Computed values

TiW$_{2}$O$_{7}$ [P$\bar{1}$] / HSE06+D3 / atomic volume 11.0 Å³/atom
LiBiO$_{2}$ [P4mm] / HSE06 / theoretical minimum vertical gap between the valence and conduction bands 2.56 eV
Co$_{3}$ZrO$_{5}$ [Pca2$_{1}$] / r2SCAN+U / net magnetization 0.00 μB/atom
Al$_{2}$MoSe$_{4}$ [P$\bar{1}$] / r2SCAN+rVV10 (remark: the magnetic order is undecided) / maximum on-site magnetic moment 0.23 μ_B / saturation magnetisation μ_0M_s 0.00 T / abs(P(E$_{F}$)) 0.00 % / energy advantage of parallel spin alignment over the best alternative arrangement -2 meV per magnetic atom
GaSb$_{2}$ [R$\bar{3}$m] / r2SCAN+rVV10 / net magnetization 0.00 μB/atom
Zn$_{3}$HfO$_{5}$ [Pca2$_{1}$] / r²SCAN / ΔE$_{f}$ -2.31 eV atom⁻¹
Hf$_{3}$O$_{4}$ [P2$_{1}$] / r²SCAN / atomic volume 13.1 Å³/atom
antifluorite dipotassium monoxide / r²SCAN / r2SCAN high-frequency relative permittivity 2.93